r2SCAN shifted to the HSE06 gap run on Tl2PdF8 (space group #12) finished: refractive index in the long-wavelength limit = 1.85, optical permittivity ε_opt = 3.41, n at 589 nm = 2.01, long-wavelength Δn = 0.225, 589 nm birefringence = 0.405, direct optical absorption onset E_onset at 1 μm⁻¹ = 2.03 eV
r2SCAN shifted to the HSE06 gap + spin-orbit coupling run on FrK4I5 (space group #71) finished: refractive index in the long-wavelength limit = 1.72, optical permittivity ε_opt = 2.97, n at 589 nm = 1.76, long-wavelength Δn = 0.005, 589 nm birefringence = 0.006, Abbe's number = 26
r2SCAN shifted to the HSE06 gap run on KEuCu2F8 (space group I422) finished: refractive index in the long-wavelength limit = 1.54, optical permittivity ε_opt = 2.36, n at 589 nm = 1.56, long-wavelength Δn = 0.037, 589 nm birefringence = 0.045, Abbe's number = 27
r2SCAN shifted to the HSE06 gap run on YSeF (space group #11) finished: refractive index in the long-wavelength limit = 2.21, optical permittivity ε_opt = 4.86, n at 589 nm = 2.32, long-wavelength Δn = 0.166, 589 nm birefringence = 0.193, Abbe's number = 14
r2SCAN+rVV10 shifted to the HSE06 gap run on C2H3KN4O4 (space group #14) finished: refractive index in the long-wavelength limit = 1.82, optical permittivity ε_opt = 3.31, n at 589 nm = 1.91, long-wavelength Δn = 0.165, 589 nm birefringence = 0.229, Abbe's number = 10
r2SCAN+rVV10 shifted to the HSE06 gap run on CuSeCl (space group Cmce) finished: refractive index in the long-wavelength limit = 4.34, optical permittivity ε_opt = 18.8, long-wavelength Δn = 2.680, 589 nm birefringence = 2.208, direct optical absorption onset E_onset at 1 μm⁻¹ = 1.13 eV, calculated onset energy in excess of the band gap E_g = 0.08 eV
r2SCAN+U shifted to the HSE06 gap run on CoSn2O5 (space group #63) finished: refractive index in the long-wavelength limit = 1.92, optical permittivity ε_opt = 3.69, n at 589 nm = 1.97, long-wavelength Δn = 0.061, 589 nm birefringence = 0.069, direct optical absorption onset E_onset at 1 μm⁻¹ = 3.45 eV
r2SCAN+U shifted to the HSE06 gap run on GaTiF6 (space group #2) finished: refractive index in the long-wavelength limit = 1.49, optical permittivity ε_opt = 2.23, n at 589 nm = 1.50, long-wavelength Δn = 0.015, 589 nm birefringence = 0.015, Abbe's number = 63